Computed values

Formula & Theory & Impurity segregation energy from the bulk [eV] \\
\hline
arsenic dopant replacing silicon at film site 1, next to 6 Ti and 2 Si atoms, in sample 11 of an amorphous Ti0.50Si0.50 contact to silicon & PET-MAD (a learned potential, unrelaxed) & 0.0628 \\